Computed values

With r²SCAN+rVV10 shifted to the HSE06 gap, we obtain for H2Cl2Br2 [P-1, triclinic] a n (λ = 589 nm, E at 38° to a) of 1.58, a n at 589 nm along the indicatrix axis 35° from the crystallographic c axis of 1.74 and a 589 nm refractive index along an indicatrix axis inclined at 41° to b of 2.37.
With r²SCAN+rVV10, we obtain for Na2CeHfSe4 [P2/m] an electronic DOS at the Fermi energy of 0.42 per eV per atom.